compound  symmetry  functional  volume [Å³/atom]
monoclinic SrSeS₂  C2/c, monoclinic  r²SCAN+rVV10  27.5
tetragonal YTiRu₂  P4/mmm, tetragonal  r2SCAN  16.8
monoclinic MgCr₃O(PO₄)₃  P2₁/m, monoclinic  r²SCAN+U  11.4
monoclinic AuVTe₄  P2/m, monoclinic  r²SCAN+rVV10  27.8
Sc2AgIn  Fm-3m  r2SCAN  21.3
monoclinic FrMnTe₂  C2/c, monoclinic  r²SCAN+rVV10  38.8
tetragonal ZrV₂Ru₅B₂  P4/mbm, tetragonal  r2SCAN  12.9
monoclinic Tl₂AgPaS₄  P2/m, monoclinic  r²SCAN+rVV10  24.6